{"formula": "GaSnF5", "sg": "Immm", "xc": "r²SCAN", "conduction-band effective mass along b [m₀]": 0.55, "electron effective mass along the a axis [m₀]": 0.58, "me*[001] [m₀]": 0.91}
{"formula": "monoclinic Ba3AsP", "sg": "P2_1/c, monoclinic", "xc": "r2SCAN+rVV10", "electron effective mass at 6° from the a axis [m₀]": 1.0, "electron effective mass at 6° from the normal to the ab plane [m₀]": 1.4, "conduction-band effective mass along b [m₀]": 1.9}
{"formula": "tetragonal Hf3Au4Sn4", "sg": "I-42m, tetragonal", "xc": "r²SCAN", "in-plane electron effective mass m*ab [m₀]": 0.88, "me*[001] [m₀]": 0.31}
{"formula": "triclinic CrSnSe2", "sg": "P1, triclinic", "xc": "r²SCAN", "electron effective mass at 12° from the a axis [m₀]": 0.77, "effective mass of electrons at an angle of 15° to the crystallographic b axis [m₀]": 1.6, "electron effective mass at 15° from the normal to the ab plane [m₀]": 4.3}
{"formula": "monoclinic Ba2HIO6", "sg": "Cm, monoclinic", "xc": "r²SCAN", "conduction-band effective mass along b [m₀]": 0.62, "electron effective mass at 23° from the normal to the ab plane [m₀]": 0.63, "me* (3° from [10−1]) [m₀]": 0.67}
{"formula": "orthorhombic AgInTeS", "sg": "I2_12_12_1, orthorhombic", "xc": "r2SCAN+rVV10", "electron effective mass along the a axis [m₀]": 0.10, "me*[001] [m₀]": 0.11, "conduction-band effective mass along b [m₀]": 0.13}
{"formula": "Ba(BF4)(PF6)", "sg": "P-62m", "xc": "r²SCAN", "in-plane electron effective mass m*ab [m₀]": 0.69, "me*[001] [m₀]": 0.60}
{"formula": "monoclinic SbNSe", "sg": "P2_1/c, monoclinic", "xc": "r2SCAN+rVV10", "conduction-band effective mass along b [m₀]": 0.32, "electron effective mass in a direction tilted 4 degrees from the c axis [m₀]": 1.8, "electron eff. mass (4° off the (100) normal) [m₀]": 16}